DFT results

- orthorhombic Cu6SnGe (Pmm2, orthorhombic): DFT (PBE) (remark: doubtful: it includes the strain energy of another functional's geometry) heat of formation 0.02 eV/atom